DFT results

tetragonal lithium magnesium iodide (Li2MgI4) [I-42m] by r2SCAN+rVV10 => hydrostatic piezoelectric charge coefficient 0.0 pC/N, max. piezoelectric shear coefficient d_shear 19.5 pC/N, maximum thickness-shear electromechanical coupling coefficient k² 4.7 %
hexagonal sodium zinc sulfide (Na6ZnS4) [P63mc] by r2SCAN+rVV10 => hydrostatic piezoelectric charge coefficient 3.0 pC/N, lowest eigenvalue of the piezoelectric strain tensor d_3jk (field along polar axis 3) -4.8 pC/N, max. piezoelectric shear coefficient d_shear 14.6 pC/N, maximum thickness-shear electromechanical coupling coefficient k² 5.5 %
orthorhombic strontium bismuth vanadium oxide (Sr2BiVO6) [Cmc21] by r2SCAN meta-GGA => hydrostatic piezoelectric charge coefficient 4.8 pC/N, lowest eigenvalue of the piezoelectric strain tensor d_3jk (field along polar axis 3) 0.1 pC/N, max. piezoelectric shear coefficient d_shear 6.0 pC/N, maximum thickness-shear electromechanical coupling coefficient k² 1.1 %
tetragonal Cs2NbSCl5 [I4mm] by r2SCAN+rVV10 => hydrostatic piezoelectric charge coefficient 1.2 pC/N, lowest eigenvalue of the piezoelectric strain tensor d_3jk (field along polar axis 3) 0.4 pC/N, max. piezoelectric shear coefficient d_shear 2.8 pC/N, maximum thickness-shear electromechanical coupling coefficient k² 0.1 %
tetragonal copper zinc chloride (Cu2ZnCl4) [I-42m] by r2SCAN+rVV10 => hydrostatic piezoelectric charge coefficient 0.0 pC/N, max. piezoelectric shear coefficient d_shear 29.0 pC/N, maximum thickness-shear electromechanical coupling coefficient k² 12.0 %
TbBiNb2O8 [C2] by r2SCAN meta-GGA => hydrostatic piezoelectric charge coefficient 3.6 pC/N, lowest eigenvalue of the piezoelectric strain tensor d_3jk (field along polar axis 3) -8.3 pC/N, max. piezoelectric shear coefficient d_shear 18.1 pC/N, maximum thickness-shear electromechanical coupling coefficient k² 2.2 %
orthorhombic ordered Mg0.5Zn0.5O [Pna21] by r2SCAN meta-GGA => hydrostatic piezoelectric charge coefficient 1.6 pC/N, lowest eigenvalue of the piezoelectric strain tensor d_3jk (field along polar axis 3) -7.1 pC/N, max. piezoelectric shear coefficient d_shear 19.7 pC/N, maximum thickness-shear electromechanical coupling coefficient k² 21.1 %
hexagonal SrZnOS [P63mc] by r2SCAN meta-GGA => hydrostatic piezoelectric charge coefficient 1.1 pC/N, lowest eigenvalue of the piezoelectric strain tensor d_3jk (field along polar axis 3) -4.7 pC/N, max. piezoelectric shear coefficient d_shear 12.7 pC/N, maximum thickness-shear electromechanical coupling coefficient k² 5.6 %
hexagonal BaZrGe3O9 [P-6c2] by r2SCAN meta-GGA => hydrostatic piezoelectric charge coefficient 0.0 pC/N, max. piezoelectric shear coefficient d_shear 1.3 pC/N, maximum thickness-shear electromechanical coupling coefficient k² 0.1 %
monoclinic zirconium tin oxide (Zr3SnO8) [P2] by r2SCAN meta-GGA => hydrostatic piezoelectric charge coefficient 0.5 pC/N, lowest eigenvalue of the piezoelectric strain tensor d_3jk (field along polar axis 3) -0.7 pC/N, max. piezoelectric shear coefficient d_shear 24.1 pC/N, maximum thickness-shear electromechanical coupling coefficient k² 7.7 %
Na2W4O13 [C2] by r2SCAN meta-GGA => hydrostatic piezoelectric charge coefficient 10.1 pC/N, lowest eigenvalue of the piezoelectric strain tensor d_3jk (field along polar axis 3) -20.8 pC/N, max. piezoelectric shear coefficient d_shear 43.6 pC/N, maximum thickness-shear electromechanical coupling coefficient k² 19.4 %
monoclinic barium neodymium aluminum oxide (Ba2NdAlO5) [P21] by r2SCAN meta-GGA => hydrostatic piezoelectric charge coefficient 4.1 pC/N, lowest eigenvalue of the piezoelectric strain tensor d_3jk (field along polar axis 3) -6.5 pC/N, max. piezoelectric shear coefficient d_shear 21.1 pC/N, maximum thickness-shear electromechanical coupling coefficient k² 7.4 %